First-principles data

RPBE//r2SCAN+rVV10 predicts that the etch reaction HfF4(s) + 2 Hdmae(g) → HfF2(dmae)2(g) + 2 HF(g) (dmae = 2-dimethylaminoethoxide) of crystalline HfF₄ in C2/c (remark: only r2SCAN+rVV10 has a lab check's verdict) has an overall reaction energy per atom removed of 1.17 eV.
r2SCAN+rVV10 predicts that the etch step ClF3(g) → ClF2 (on 1 In and 1 O) + F (on 2 In) (ClF3 breaking its Cl-F bond) on bare bixbyite In2O3(111) (1.78 nm² cell) has a highest occupied level of the slab (before the step, relative to vacuum) of -6.52 eV, a lowest unoccupied level of the slab (before the step, relative to vacuum) of -5.13 eV and a change in the cell's outward dipole (at the transition state, from the surface before the step) of -0.57 e Å.
DD-PBE0 on HSE06 geometries predicts that Ru on Sn's site in rutile SnO2 in P42/mnm (charge 0, spin 1, about D2h symmetry, nucleus: Ru with 6 O at 1.98 to 2.01 Å, part of the defect and with the most spin) (remark: transition-metal guests' couplings missed their lab check; the orbital term is left out, and may be large) has an isotropic ¹⁰¹Ru hyperfine coupling a of 82.3 MHz and an axial ¹⁰¹Ru hyperfine coupling b (A∥ = a + 2b) of -19.2 MHz.
PBEsol predicts that Au-site P impurity at the 60° dislocation (b = 1/2⟨110⟩) in gold (Au) in Fm-3m (Burgers vector 1/2⟨110⟩, line along ⟨110⟩, glide plane (111), one defect per 8.7 Å of line) has a distance from P to its nearest atom (in the bulk) of 2.56 Å and a Löwdin charge of P (in the bulk) of -0.57 e.
ωB97M-V//r2SCAN+rVV10 gives the reaction Zr(OCH3)4* → Zr vacancy + Zr(OCH3)4(g) at a top Zr atom (originally bonded to 6 F; already out on the surface, 6.4 Å from its lattice site) on fluorinated monoclinic ZrO2(-111), with 18.0 F per nm² (in a rebuilt form of the surface, 1.33 nm² cell) (remark: not checked against measurements; includes a rearrangement of the surface; the surface has many rebuilt forms, and lower ones may exist; the surface is metastable, as it has a lower form) a desorption energy of the etch product of 3.99 eV.
HSE06 ΔSCF on r2SCAN+rVV10 geometries predicts that a surface O atom (bonded to O and 3 La; 2.7 Å below the adsorbate-free surface's top heavy atom) beside reacted XeF2 (split into Xe (with no bond to the surface) and 2 × F (on La)) on hydroxylated hexagonal La₂O₃(0001) surface at a coverage of 10.0 OH nm⁻² (coverage 0.83 per nm²) (remark: its lab check passed, but had no case like this; one of several forms of this termination; the surface is metastable, as it has a lower form; the substrate's O line converged slowly; other products may be lower; a little less sure, as it converged slowly) has a core-level O 1s binding-energy shift (relative to the substrate's own line) of 3.03 eV.
r2SCAN+rVV10 predicts that one Re atom on free-standing monolayer h-BN with a four-atom hole (one N and its three neighbours) whose 6 rim atoms each carry one H (where it lands, in a periodic sheet of 74 atoms) has a highest filled level relative to the vacuum (on the atom's side) of -4.81 eV and a lowest empty level relative to the vacuum (on the atom's side) of -3.04 eV.
HSE06 ΔSCF on r2SCAN geometries gives a vacancy–C defect pair (V_B–C_B) in hexagonal boron nitride (at the measured lattice, charge -2, atom: N with 1 C at 1.28 Å and 1 B at 1.41 Å, 1.3 Å from the defect) (remark: such values missed their lab check) a core-level N 1s binding-energy shift (relative to the perfect crystal) of -2.93 eV.
r2SCAN+rVV10 gives the band of the antisymmetric deformation of CH3 bonded to C (mixed with the scissor of CH2 bonded to two C; 2 modes per cell) at the reacting site after the step O-H* + O-Si(nPr)Cl2* → (O)2Si(nPr)Cl* + HCl (earlier: Si(nPr)Cl3 binds at O-H and loses Cl as HCl) on SiO₂ (amorphous, surface OH: 4.1 nm⁻²) (1.5 nm² cell) (remark: such values missed their lab check in r2SCAN+rVV10; one small patch, and a learned potential made the glass; the product may have lower forms) a harmonic wavenumber (intensity-weighted mean) of 1492 cm-1 and a harmonic wavenumber with D in place of H of 1081 cm-1.
B3LYP-D4/C-PCM with no outer waters gives [Pd(C₂O₄)₂]2- in aqueous media (square planar, singlet, ligand bound by 4 carboxyl O; ligand, in any protonation state: oxalate) a zero-point energy of 139.4 kJ/mol and a coordination number of Pd of 4.
ωB97M-V//ωB97X-D3(BJ) predicts that an intermediate of the gas-phase ligand exchange Rh(EtCp)(chd) + AlH3 → RhH(chd) + AlH2(EtCp) (singlet, with both the old and the new bonds; chd: 1,3-cyclohexadiene) (remark: not checked against measurements) has an enthalpy at 298 K relative to the separated reactants of -73.5 kJ/mol.
RPBE predicts that diffusion of the Al self-interstitial along the (112)[1-10] symmetric tilt grain boundary in θ-CuAl2 (remark: not checked against measurements; the defect's lowest form includes an antisite, and might come apart; a path might leave an antisite behind; may depend on the cell's width) has a migration barrier (along [11-1]) of 0.85 eV, a migration barrier in the easiest direction minus the bulk's of 0.13 eV and a migration barrier in the easiest direction minus the bulk's, plus the segregation energy of -0.77 eV.
harmonic transition-state theory on rev-vdW-DF2 gives the reaction CoCp(CO)2* → Co(CO)2* + (Cp)* on Co/Si-terminated CoSi(100) precovered with 5.1 CH3 per nm² (1.56 nm² cell) (remark: this method missed its lab check on clean surfaces' barriers; DFT didn't follow the whole path; may be too fast, as any rise to the separated fragments isn't counted) a log10 of the forward rate constant in s⁻¹ (200 °C) of 1.4, a log10 of the forward rate constant in s⁻¹ (300 °C) of 3.6, a log10 of the forward rate constant in s⁻¹ (400 °C) of 5.1 and a log10 of the reaction probability per collision from the gas (300 °C, if the layer doesn't block it) of -0.6.
harmonic transition-state theory on r2SCAN+rVV10//rev-vdW-DF2 gives the elementary step SiH₃Cl* → SiH₂Cl* + H* on the Si-precovered (15.8 per nm²) Si-terminated PtSi(011) surface, axes b < a < c (1.58 nm² cell) (remark: the same calculation in rev-vdW-DF2 missed its lab check on clean surfaces' barriers; the surface itself rearranges; the layer rearranges into a lower form than its reference; an adsorbed state may be short-lived; the search may have missed a lower arrangement of the layer) a log10 of the backward rate constant in s⁻¹ (300 °C, per site at unit coverages) of -2.4.
rev-vdW-DF2 predicts that CH₃ on Ru/Si-terminated CsCl-type RuSi(110) precovered with 14.4 Si atoms per square nanometre (0.97 nm² cell) (remark: the surface itself rearranges; the layer rearranges into a higher form than its reference, and a lower one may exist) has a net Bader charge on the adsorbate of -0.64 e, a work function change on adsorption of -0.13 eV and a highest harmonic wavenumber of the adsorbate of 3019 cm-1.
HSE06 on r2SCAN geometries gives an O atom (bonded to 2 Ga and 1 Zn; 2.38 Å from the defect) at an O vacancy holding two H (charge +2; as one H on metal and a hydroxyl; the missing O was bonded to 3 Ga; nearest metals Ga at 1.8 Å, Ga at 2.0 Å, Ga at 2.2 Å, Ga at 3.1 Å and Zn at 3.6 Å) in non-crystalline Ga-Zn oxide of metal composition Ga:Zn = 5:1 (remark: such values missed their lab check; a learned potential made the glass) a quadrupole coupling C_Q of ¹⁷O of 5.51 MHz.
harmonic transition-state theory on r2SCAN+rVV10//rev-vdW-DF2 gives *CH₃CNCH(CH₂)CH₂ → *CH₂CH(CH₂)N + *CH₃C on the Al-terminated (100) facet of NiAl (remark: the same calculation in rev-vdW-DF2 missed its lab check on barriers) a log10 of the forward rate constant in s⁻¹ (200 °C) of 6.0, a log10 of the forward rate constant in s⁻¹ (300 °C) of 7.2, a log10 of the forward rate constant in s⁻¹ (400 °C) of 7.9 and a log10 of the backward rate constant in s⁻¹ (300 °C, per site at unit coverages) of 0.2.
r2SCAN predicts that a Zn atom (neighbours O at 1.94, 1.99 and 2.01 Å; H at 1.68 Å; nearest metal Zn at 2.94 Å; 1.68 Å from the defect) at an O vacancy holding two H (charge +2; as one H on metal and a hydroxyl; the missing O was bonded to 2 In and 2 Zn; nearest metals Zn at 1.9 Å, In at 2.4 Å, Zn at 2.7 Å, In at 2.7 Å and Zn at 3.1 Å) in non-crystalline In-Zn oxide of metal composition In:Zn = 1:2 (remark: such values missed their lab check; a learned potential made the glass) has a quadrupole coupling C_Q of ⁶⁷Zn of -15.3 MHz and a field-gradient asymmetry η of 0.67.
r2SCAN+rVV10//rev-vdW-DF2 gives MoCl₄(g) + (10/3) SiH₃N(CH₃)₂(g) ⟶ MoSi₂(s) + (4/3) SiCl₃N(CH₃)₂(g) + 2 CH₃NCH₂(g) + 6 H₂(g) (remark: this method missed its lab check, putting depositions too far uphill) an electronic reaction energy of -1.55 eV, a reaction free energy with each gas at 1 bar (200 °C) of -4.50 eV, a reaction free energy with each gas at 1 bar (300 °C) of -5.01 eV and a reaction free energy with each gas at 1 bar (400 °C) of -5.54 eV.
r2SCAN+rVV10 gives HCOOH adsorbed on fluorinated bixbyite Y2O3(111), with 3.1 bridging F per nm² (coverage 0.52 per nm², reacted: split into CHO2 (on Y) and H (on O), 1 O-H bond opened) (remark: not checked against measurements; other products may be lower) a reactive adsorption energy from the gas (negative if exothermic) of -2.69 eV.
RPBE gives diffusion of the interstitial O along the coincidence interface of Al-terminated θ-CuAl2(001) with N-terminated WC-type TaN(0001) (matched at 3:15 surface cells, rotated by 15°, TaN strained by 0.1% and -3.7%) (remark: the same calculation in r2SCAN missed its lab check; an idealized interface) a segregation energy from the same defect in bulk CuAl2 (negative if bound) of -0.77 eV.
r2SCAN+rVV10 gives the reaction La* + Cl* + CH3SH(g) → La(SCH3)* + HCl(g) at a top La atom (originally bonded to 8 Cl) on LaCl3(10-10) (1.96 nm² cell) (remark: not checked against measurements) a reaction energy of the ligand's uptake of 0.43 eV.
RPBE on r2SCAN geometries predicts that one impact of a neutral 50 eV Ar atom on Si(111) bearing one H on each top Si atom, 5.2 per nm² of these then exchanged for F (incident along the normal, on a line that passes 1.28 Å from F 1.6 Å above the top and 1.25 Å from Si 0.1 Å below the top, slab at 0 K, at the moment of the greatest force on the projectile) (remark: not checked against measurements; one trajectory, not a mean) has a potential energy (relative to the slab at rest and the projectile far away) of 25.36 eV.
ωB97M-V/SMD//B3LYP-D4 predicts that In–As bond cleavage in In(OH)₂(H₂O)-AsH₂ (a cluster model of InAs) by HF in aqueous solution (1 further explicit water, etchant at 1 mol/L, a path on which the metal first binds the new group) (remark: this method missed its lab check; includes the metal's uptake of water; the metal may hold too few waters) has an electronic energy of the reactant complex relative to the separated reactants of -73.4 kJ/mol, an electronic energy of the first transition state relative to the separated reactants (In-F forms and H transfer) of -42.5 kJ/mol, an electronic energy of the first intermediate relative to the separated reactants (with the bond whole and a new group other than water on the metal) of -90.0 kJ/mol, an electronic energy of the second transition state relative to the separated reactants (3 H transfers) of 31.5 kJ/mol, an electronic energy of the second intermediate relative to the separated reactants (with the bond whole and a new group other than water on the metal) of -26.1 kJ/mol and an electronic energy of the third transition state relative to the separated reactants (In-As breaks) of -13.0 kJ/mol.